Computed values

| crystal | space group | method | result |
|---|---|---|---|
| K2HfGeO5 | Cmcm | DFT-HSE06 | calculated lowest direct bandgap 5.71 eV |
| La4AsN3 | Pmmn, #59 | DFT-r2SCAN | calculated electronic band gap 0.00 eV |
| lanthanum bismuth antimonide La2BiSb | P4/mmm, #123 | DFT-r2SCAN | calculated electronic band gap 0.00 eV |
| CsRb3V4F12 | Im-3m | r2SCAN+U | G 41 GPa; Young's modulus of elasticity 105 GPa |